First-principles data

Formula & Space group & System & Theory & Result & measured \\
\hline
PdNi$_2$ & P$\bar{3}$m1, trigonal & - & DFT-r2SCAN & density of states within about 0.2 eV of the Fermi energy 1.159 states/eV per atom; Fermi-surface average of v$_F$ 3.267 10⁵ m/s; spin polarisation in the vicinity of the Fermi level -73.48 %; largest local magnetic moment (spin contribution) 0.917 μB & - \\
MnN & P6$_3$mc, hexagonal & - & DFT-PBE & density of states within about 0.2 eV of the Fermi energy 0.787 states/eV per atom; Fermi-surface average of v$_F$ 2.829 10⁵ m/s; spin polarisation in the vicinity of the Fermi level -31.11 %; largest local magnetic moment (spin contribution) 1.481 μB & MnN (θ, tetragonally distorted rocksalt, I4/mmm): ordered moment = 3.3 μB (for Mn, 298 K, neutron powder diffraction) \\
WMo3N4 & P2/m & +1% uniaxial strain along [010] & DFT-PBE & density of states within about 0.2 eV of the Fermi energy 0.429 states/eV per atom & - \\
VTiSi$_2$ & Cmmm, orthorhombic & with the lattice vectors of HfTiSi$_2$ & PW91 & density of states within about 0.2 eV of the Fermi energy 0.872 states/eV per atom & - \\
Co$_3$NiCu$_2$ & Cm, monoclinic & -1% strain applied along the [010] axis & RPBE & density of states within about 0.2 eV of the Fermi energy 0.987 states/eV per atom; spin polarisation in the vicinity of the Fermi level -67.89 %; largest local magnetic moment (spin contribution) 1.685 μB & - \\
WZr$_2$TiSi$_4$ & Pm, monoclinic & with the lattice vectors of HfZr$_2$TiSi$_4$ & DFT-r2SCAN & density of states within about 0.2 eV of the Fermi energy 0.523 states/eV per atom & - \\
Pt6Ge2Si & P-62m & +2% uniaxial strain along [1-100] & DFT-PBE & density of states within about 0.2 eV of the Fermi energy 0.222 states/eV per atom; strain energy 1.630 meV per atom; stress along the uniaxial loading direction (positive for tension) 1.669 GPa & - \\
Ni$_2$Si & Fm$\bar{3}$m, cubic & - & DFT-r2SCAN & density of states within about 0.2 eV of the Fermi energy 0.673 states/eV per atom; Fermi-surface average of v$_F$ 4.465 10⁵ m/s & - \\